formula; space group; functional; remark; result
rhombohedral Hf5C2N3; R-3m; PET-MAD-S 1.6 (machine-learned potential); -; elastic constant C44 179.4 GPa
ScAlSe3; P3m1; MACE-MPA-0+D3(BJ) (machine-learned potential); -; "elastic constant C44 15.49 GPa; Poisson's ratio (Hill average) 0.263"
trigonal K2Pb7; P-3m1; PET-OMAD-S (machine-learned potential); doubtful: it relaxed to a cell whose proportions differ from the given one's by over 8%; elastic constant C44 3.33 GPa
rhombohedral In6AlP5As2; R3m; GFN1-xTB (tight binding); -; elastic constant C44 17.55 GPa
NbPO5; P4/nmm; MACE-MPA-0 (machine-learned potential); -; "elastic constant C44 38.50 GPa; Poisson's ratio (Hill average) 0.258; longitudinal speed of sound in a polycrystal 6.595 km/s; transverse speed of sound in a polycrystal 3.768 km/s; elastic Debye temperature 532.7 K"
FePdPb4; I422; PET-OMat-S (machine-learned potential); -; elastic constant C44 18.27 GPa
tetragonal HfSnGe2O8; I-4m2; MACE-MPA-0 (machine-learned potential); -; "elastic constant C44 66.96 GPa; highest zone-centre vibration of the computed cell 863.8 cm⁻¹; Poisson's ratio (Hill average) 0.327; longitudinal speed of sound in a polycrystal 6.609 km/s; transverse speed of sound in a polycrystal 3.349 km/s; elastic Debye temperature 490.1 K"
tetragonal Sc4AlN5; I4/mmm; SevenNet-0 (machine-learned potential); -; "elastic constant C44 118.5 GPa; Poisson's ratio (Hill average) 0.257; longitudinal speed of sound in a polycrystal 9.174 km/s; transverse speed of sound in a polycrystal 5.246 km/s; elastic Debye temperature 782.2 K"
tetragonal Si3GeSn2; I-4m2; MACE-MPA-0 (machine-learned potential); -; "elastic constant C44 34.82 GPa; Poisson's ratio (Hill average) 0.320; Vickers hardness (empirical estimate) 4.222 GPa; longitudinal speed of sound in a polycrystal 4.960 km/s; transverse speed of sound in a polycrystal 2.554 km/s; elastic Debye temperature 289.4 K"
PdNiGaAl; P4mm; PET-OMat-S (machine-learned potential); -; "elastic constant C44 68.84 GPa; Poisson's ratio (Hill average) 0.358; longitudinal speed of sound in a polycrystal 5.031 km/s; transverse speed of sound in a polycrystal 2.366 km/s; elastic Debye temperature 333.0 K"
rhombohedral CdZnNCl; R3m; MACE-MPA-0 (machine-learned potential); -; elastic constant C44 2.07 GPa
hexagonal WMoS4; P-6m2; r²SCAN+D3(BJ); -; "elastic constant C44 16.88 GPa; Poisson's ratio (Hill average) 0.215"